Simulation summary

With r2SCAN+rVV10, we obtain for the band of the O-H stretch of OH bonded to Si (2 modes per cell) at the reacting site after the step O-H* + O-Ru(C5H5)* → (O)2Ru* + CpH (earlier: RuCp2 binds at O-H and loses Cp as CpH) on amorphous SiO2 with 4.1 OH per nm² (1.5 nm² cell) (remark: not checked against measurements; one small patch, and a learned potential made the glass; the product may have lower forms) an infrared band strength per cell for out-of-plane polarisation of 37 km/mol.

Calculations on the band of the antisymmetric Si-H stretch of SiH3 bonded to Si (one mode per cell) at the reacting site after the step Si2H6(g) → Si2H5* + H* (at two bonded surface atoms (bare Si and bare Ge)) on Si(110) slab with H atoms on the remaining surface sites (1.3 nm² cell) with GGA-PBEsol (remark: not checked against measurements; the product may have lower forms) yield an infrared band strength per cell for out-of-plane polarisation of 0.5 km/mol.

Calculations on the band of the Si-N stretch of NH2 bonded to Si (mixed with the motion of the slab's own bonds; 5 modes per cell) at the reacting site before the step N-H* + Hf(NEtMe)4 → N-Hf(NEtMe)3* + HNEtMe on β-Si3N4(0001) functionalized with NH2 at 6.0/nm² and NH at 6.0/nm² (1.5 nm² cell) with GGA-PBEsol (remark: not checked against measurements; rough, from few k-points) yield an IR band intensity per simulation cell (sum over both field directions parallel to the surface) of 430 km/mol.

Calculations on the band of the antisymmetric Hf-O stretch of O bonded to two Hf and Mo (mixed with the skeletal bend at Mo bonded to Cl and five O; skeletal bend at Hf bonded to seven O; one mode per cell) at the reacting site after the step O-H* + MoO2Cl2 → O-MoO2Cl* + HCl on hydroxylated (001) surface of monoclinic HfO2 with 7.6 bridging OH groups per nm² (1.1 nm² cell) with GGA-PBEsol (remark: not checked against measurements; the product may have lower forms; less sure, as it couples to atoms that were held) yield an infrared band strength per cell for out-of-plane polarisation of 53 km/mol.